Simulation summary

reaction MoClBr4(g) + e⁻ → MoBr4(g) + Cl⁻(g) / B2GP-PLYP-D3(BJ)//ωB97X-D3(BJ) (remark: not checked against measurements) / thermodynamic threshold (T = 0 K) -1.46 eV
reaction Al(CF3)Cl2(g) + e⁻ → Al(CF3)Cl(g) + Cl⁻(g) / ωB97M-V//ωB97X-D3(BJ) (remark: not checked against measurements) / thermodynamic threshold (T = 0 K) 1.46 eV
monolayer SnS in the SnS-type structure, +4% strain in the AC direction, ZZ lattice constant fixed, relaxed from a polar geometry / r2SCAN+rVV10 (remark: not checked against measurements) / shortest Sn–S interatomic distance for Sn with 5 neighbours 2.57 Å / distance from 5-coordinate Sn to its farthest S neighbor 3.44 Å
c-Si, arsenic-carbon pair (As_Si–C_i), global-minimum configuration found for each charge state / DD-r2SCAN / minimum principal component of the elastic dipole tensor, charge state -1, Fermi level at the valence band maximum (positive for expansion) -5.5 eV / elastic dipole tensor, middle principal component, q = -1, EF at VBM, positive if the defect expands the lattice 1.8 eV / highest elastic dipole principal value for the defect with charge -1, Fermi level at the top of the valence band (expansion positive) 16.5 eV
Ga2O3 in the amorphous phase, O atom (bonded to 3 Ga at 1.83 to 1.89 Å), melt-quench model no. 4, without defects / LAK on r2SCAN geometries (remark: such values missed their lab check; a learned potential made the glass) / ¹⁷O quadrupole coupling constant (C_Q) 6.19 MHz
pristine iridium (111) substrate, C atom (in C2H5; bonded to 2 H and C, and to Ir of the surface) of reacted ZnEt2 (split into C2H5Zn (on Ir) and C2H5 (on Ir)), adsorption density 0.98 nm⁻² / RPBE ΔSCF on r2SCAN+rVV10 geometries (remark: its lab check passed, but had no case like this; other products may be lower) / C 1s binding energy (referenced to the Fermi level, calibrated to one measured line) 282.96 eV
Ta2O5 glass, reaction Ta-O + H2 → Ta-H + H-O of one molecule with one Ta-O bond, at one 1.98 Å bond selected for low transition-state and product energies, attacked Ta coordinated by 5 O, leaving O by 2 Ta, Ta–O–Ta angle 105° / r2SCAN+rVV10 (remark: not checked against measurements; a learned potential made the glass; the search is unsure in glasses with a metal) / relative energy ΔE of the reactant complex (free gas + empty glass = 0) -0.08 eV
polar orthorhombic HfO2 (space group Pca2_1), Ag_i migration, path: the lowest for long-range travel along one line, charge +1 / hybrid DFT (HSE06) (remark: a rival form or path lies close; not checked against measurements) / lowest principal value of the migration dipole tensor, P_saddle − ⟨P_ground⟩ with the ground state averaged over its orientations (positive when it dilates the lattice) -7.6 eV / middle principal value of the elastic dipole difference between the transition state and the orientational average of the ground state, positive for expansion 2.2 eV / largest eigenvalue of ΔPij = Pij(saddle) − ⟨Pij(ground state)⟩ averaged over orientations (positive for lattice expansion) 18.0 eV
gaseous Zr(vinyl)(OMe)3⁺, doublet, cation of: trimethoxo(vinyl)zirconium / ωB97X-D3(BJ) / Hirshfeld charge q(Zr) 0.91 e / Hirshfeld charge on the vinyl group 0.41 e / Hirshfeld partial charge of each methoxide ligand -0.10 e / Hirshfeld spin population on the Zr atom 0.07 / spin population on the CH=CH2 group (Hirshfeld) 0.90 / Hirshfeld spin population on each methoxy ligand 0
aqueous-phase deprotonation [Fe(NH2OH)(H2O)5]³⁺ → [Fe(NH2O)(H2O)5]²⁺ + H⁺, ligand, in any protonation state: hydroxylamine / ωB97M-V/C-PCM//B3LYP-D4 with no outer waters and a literature proton hydration energy (remark: the same calculation in ωB97M-V/SMD missed its lab check; a ligand is largely a radical, so the oxidation state is only formal) / −log₁₀ Ka (T = 25 °C) -19.1
three-reactant thermal ALD of molybdenum on the Mo(111) facet, with a MoOCl4 dose, then an O2 dose, then a H2 dose, doses: 10 Pa for 2 s then 100 Pa for 10 s then 100 Pa for 10 s, with 5 s purges / a mean-field microkinetic model on rev-vdW-DF2 (worse than guessing on published processes) (remark: this model missed its lab check; saturation is unsure, as dense layers rebuild the surface; no growth of Mo, with solid MoO2 favoured; that may be false, as this functional puts deposition too far uphill) / net growth per cycle of molybdenum at a deposition temperature of 100 °C 0.00 atoms/nm² / net growth per cycle of molybdenum at a deposition temperature of 200 °C 0.00 atoms/nm²
overall ALD reaction RuO4(g) + 4 HCOOH(g) → Ru(s) + 4 CO2(g) + 4 H2O(g) / ωB97M-V with measured sublimation enthalpies (remark: this method missed its lab check) / heat of reaction at 298 K (ΔH) -10.05 eV
amorphous phase of Os2Al3, melt-and-quench structure, atoms held fixed / r2SCAN + Kubo-Greenwood on PBEsol geometries (remark: this method missed its lab check on glasses; the true value may be far higher, owing to localization; a learned potential made the glass) / ρ(T → 0) 319 μΩ cm
amorphous In-Ga-Zn-O (In:Ga:Zn = 5:1:6), Zn atom (bonded to 4 O; 3.31 Å from the defect) at interstitial H (charge -1; as H on metal; nearest metals Zn at 1.7 Å, Zn at 1.7 Å, Zn at 1.8 Å, In at 2.9 Å and Zn at 3.3 Å) / DFT (r2SCAN) (remark: not checked against measurements; a learned potential made the glass; usually not the lowest form at this charge; includes a lasting rearrangement of the glass; without the cell's charged background, about 0.2 eV higher per unit of positive charge; with the core hole its sign may differ) / Zn 1s XPS binding energy shift (initial-state approximation) referenced to the mean of all Zn sites in the defect-free film 0.13 eV / Zn 1s binding energy shift in the initial-state approximation, relative to the same atom without the defect -0.24 eV
the gas-phase dissociation GaMe2(OCH2CF3)⁺ → GaMe(OCH2CF3) + CH3⁺ / ωB97M-V//ωB97X-D3(BJ) (remark: not checked against measurements) / dissociation energy at 0 K 3.90 eV
SiH3N(CH3)2 + SiH2Cl2 → SiH3SiHCl2 + HN(CH3)2 (silylation, gas phase) / r2SCAN-D4//ωB97X-D3(BJ) (remark: not checked against measurements) / enthalpy of the singlet transition state relative to the separated reactants at 298 K 132.8 kJ mol⁻¹
prereaction complex for the ligand exchange WCl5(g) + SiH3N(CH3)2(g) → W(N(CH3)2)Cl4(g) + SiH3Cl(g), 2S+1 = 2 / ωB97X-D3(BJ) / ΔS with respect to the free reactants at 298 K and 1 bar -193.9 J/(mol K) / q_Hirshfeld (first reactant fragment) -0.16 e / excess of spin-up over spin-down electrons on the first reactant's atoms 0.98
a free-standing (001) film of 6 cation layers cut from brookite (Pbca) TiO2, indexed on a 9.2 × 5.4 × 5.1 Å cell, with 3 H2O taken up on each face per 50 Å² cell / r2SCAN+rVV10 (remark: not checked against measurements) / average bond length of surface OH bridging 2 metal atoms 2.07 Å / average Bader charge of surface OH bonded to 2 cations -0.64 e / mean H2O–cation bond distance for surface H2O with 1 cation neighbour 2.17 Å / average Bader charge of surface H2O bonded to 1 cation 0.03 e
BCC W(110)/FCC Cu(111) contact with 7 × 10¹⁴ atoms/cm² of interfacial carbon, bottom-up sequence, lattice matching 14:18 (surface cells), largest strain 1.3%, in-plane rotation of close-packed rows 6° per successive crystal / PBEsol + Landauer transport (remark: the same calculation in r2SCAN missed its lab check on sharp joins of pure metals; an idealized interface; a lower structure may exist) / specific resistance 1.44 fΩ m² / average reflection probability R for electrons incident from the lower W side 53.8 % / mean electron reflectivity seen from the upper Cu 63.4 % / Landauer conductance divided by cross-sectional area 0.4080 ×10¹⁵ S/m²
a-SiO2 (4.1 OH/nm²), tricarbonyl(trimethylenemethane)ruthenium adsorbed on a full inhibitor layer of (3-aminopropyl)triethoxysilane (bound by APTES + H* → SiC7H18NO2* + C2H6O; 1.4 per nm²), less one molecule per cell,, 1.45 nm² of surface per supercell / rev-vdW-DF2//r2SCAN+rVV10 (remark: not checked against measurements; one patch of a glass that a learned potential made; the slab has a lower form) / molecular E_ads, negative for exothermic adsorption -0.71 eV
tetragonal (P42/nmc) ZrO2 with Ge on 12.5% of the cation sites, with the dopants filling adjacent cation planes in turn, normal to the polar phase's a axis, stress-free, Zr28Ge4O64 cell / HSE06 on r2SCAN+rVV10 geometries (remark: not checked against measurements) / theoretical bandgap (counting any defect levels) 5.55 eV
oxygen vacancy in an O-rich W(110)/m-HfO2(010)/W(110) stack (5.6 additional O per nm²), 1.9 Å from the outermost atomic plane of the electrode at interface 2, coordinated by 2 Hf and 1 W, 9.4×10¹³ cm⁻² / hybrid DFT (HSE06) (remark: one site in one model; only its sign was checked against measurements) / shift of the metal/oxide barrier for electrons (positive toward higher effective work function) -0.11 eV
the aqueous cleavage of the Si-H bond of Si(OSiH3)3-H (a cluster model of silicon's native oxide) by HF with acetic acid, 3 further explicit waters, etchant at 1 mol/L, its parts already together, associative path / PBE0-D3(BJ)/SMD//B3LYP-D4 (remark: this method missed its lab check; the change with temperature is unreliable) / base-10 logarithm of the per-bond Eyring rate in s⁻¹ at 80 °C and a pre-associated etchant concentration of 1 mol L⁻¹ -0.3
amorphous In-Ga-Zn oxide (In:Ga:Zn = 4:2:3), O atom (bonded to 2 In and 1 Ga at 1.91 to 2.19 Å), defect-free, quenched sample 6 / DFT (r2SCAN) (remark: such values missed their lab check; a learned potential made the glass) / ¹⁷O quadrupole coupling constant (C_Q) 4.80 MHz / asymmetry parameter η of the electric field gradient tensor 0.66